Computed values

[rev-vdW-DF2] Al(dmap)Cl2 adsorbed on Al/Cu-terminated θ-CuAl2(101), dmap: 1-dimethylamino-2-propoxide: d(C–O) in the adsorbate = 1.45 Å, d(Al–N) in the adsorbate = 2.09 Å, d(C–N) in the adsorbate = 1.49 Å, longest intra-adsorbate Al-Cl bond length = 2.67 Å